{"compound": "Ba3O(O2)2", "space_group": "I4mm", "method": "HSE06", "computed least direct gap [eV]": 3.24, "computed band gap with spin-orbit coupling [eV]": 2.99}
{"compound": "Sr24TcSi7O8", "space_group": "Pm", "method": "r²SCAN+rVV10", "largest atomic moment [μB]": 1.87, "magnetisation [T]": 0.01, "lead of parallel spins over the best other order [meV per magnetic atom]": 4.7}
{"compound": "PtRuP8F24", "space_group": "Amm2", "system": "(011) surface", "method": "r²SCAN+rVV10", "remark": "perhaps lowered by a distortion", "surface energy [J/m2]": 0.11}
{"compound": "Pd5Se2", "space_group": "C2/c", "method": "r²SCAN", "net moment [μB/atom]": 0.00}
{"compound": "V5Te4", "space_group": "C2/m", "method": "r²SCAN+rVV10", "density [g/cm³]": 6.57, "energy above competing phases [meV/atom]": 9, "cohesive energy [eV/atom]": 4.41, "states at Fermi level [per eV per atom]": 0.03}
{"compound": "Rb5Ag42", "space_group": "Cmmm", "method": "r²SCAN+rVV10", "surface energy of the lowest termination of the easiest face [J/m²]": 0.11, "work function of the lowest termination of the easiest face [eV]": 2.26}
{"compound": "Hf21TlGeC14Sb13", "space_group": "R3", "method": "r²SCAN", "energy of formation [eV/atom]": -0.79}
{"compound": "Ru2TaGe", "space_group": "I4/mmm", "method": "r²SCAN", "remark": "the magnetic order is undecided", "net moment [μB/atom]": 0.23}